Simulation summary

[r2SCAN shifted to the HSE06 gap] GaSiF₅ [Immm, #71]: direct absorption edge (α = 1 μm⁻¹) = 4.94 eV, calculated onset energy in excess of the band gap E_g = 0.03 eV, direct absorption edge (α = 10 μm⁻¹) = 4.94 eV, direct absorption coefficient at 589 nm = 0.00 per μm, photovoltaic efficiency limit of a 0.5 μm film from direct optical transitions = 0.0 %
[r2SCAN shifted to the HSE06 gap] Ta₃GdO₉ [Pnma, #62]: direct absorption edge (α = 1 μm⁻¹) = 4.73 eV, calculated onset energy in excess of the band gap E_g = 0.41 eV, direct absorption edge (α = 10 μm⁻¹) = 5.10 eV, direct absorption coefficient at 589 nm = 0.00 per μm, photovoltaic efficiency limit of a 0.5 μm film from direct optical transitions = 0.0 %